[DD-PBE0 on HSE06 geometries] β-Ga2O3 (C2/m), Ca on Ga's site next to Li on Ga's site, charge -2, spin 1/2, on the Ga site with 4 O at a mean 1.84 Å and the Ga site with 6 O at a mean 2.00 Å, about C1 symmetry, nucleus: Ca with 6 O at 2.15 to 2.36 Å, part of the defect, 2.28 Å from the atom with the most spin (remark: the isotropic part lacks core polarization): isotropic ⁴³Ca hyperfine coupling a = 3.78 MHz, anisotropic ⁴³Ca hyperfine constant b (A∥ = a + 2b) = 0.14 MHz
[r²SCAN on HSE06 geometries] α-GaN, complex of a Ca-on-Ga substitution and a Ca-on-Ga substitution, charge -1, spin 1/2, about Cs symmetry, nucleus: Ca with 4 N at 2.20 to 2.24 Å, part of the defect, 2.24 Å from the atom with the most spin (remark: the isotropic part lacks core polarization): isotropic ⁴³Ca hyperfine coupling a = -11.4 MHz, anisotropic ⁴³Ca hyperfine constant b (A∥ = a + 2b) = -6.00 MHz
[r²SCAN on HSE06 geometries] wurtzite AlN (P63mc), complex of a Ca-on-Al substitution and a Ca-on-Al substitution, charge -1, spin 1/2, about Cs symmetry, nucleus: Ca with 4 N at 2.18 to 2.24 Å, part of the defect, 2.21 Å from the atom with the most spin (remark: the isotropic part lacks core polarization): isotropic ⁴³Ca hyperfine coupling a = -5.79 MHz, anisotropic ⁴³Ca hyperfine constant b (A∥ = a + 2b) = -6.66 MHz
[r²SCAN on HSE06 geometries] alpha-Al2O3 (R-3c), complex of the Cu interstitial and a Ca-on-Al substitution, charge +1, spin 1/2, about C1 symmetry, nucleus: Ca with 6 O at 2.06 to 2.31 Å, part of the defect, 3.86 Å from the atom with the most spin (remark: the isotropic part lacks core polarization): isotropic ⁴³Ca hyperfine coupling a = -0.97 MHz, anisotropic ⁴³Ca hyperfine constant b (A∥ = a + 2b) = -0.45 MHz